When Mn₉Nb₂Ti₅Zn₂ [C2, No. 5] is calculated with r2SCAN meta-GGA, the density is 6.41 g/cm³, the cohesive energy is 3.89 eV/atom and the states at Fermi level is 0.739 per eV per atom.